Compound	Space group	Functional	Volume [Å³ per atom]
MgCdGe2As4	I-4	PET-OMat-S (machine-learned potential)	25.9
Ga5N2P3	R3m	GGA-PBEsol	16.4